Calculated properties

According to r2SCAN+rVV10, tetragonal BaYbSbH (space group P4/nmm, #129) has a density of 6.82 g/cm³, an energy above competing phases of 10 meV/atom and a cohesive energy of 3.47 eV/atom.
At the DFT (PBE) level, the (0 1 0) surface of orthorhombic ZrSiTe (space group Cmcm, #63) shows a surface energy of 0.01 J/m².
According to HSE06 hybrid DFT, trigonal BaTa2O6 (space group P-31m, #162) has a computed band gap of 5.96 eV. Experiment gives BaTa2O6 (orthorhombic) a band gap of 4.1 eV.
At the r2SCAN meta-GGA level, a hydrogen interstitial in orthorhombic ZrTa4B10 (space group Cmmm, #65) shows a binding energy of one added H atom of -2.38 eV, a volume that one added H atom takes up of 2.8 Å³ and a change of the cell's net moment with one H atom added of 0.00 μB.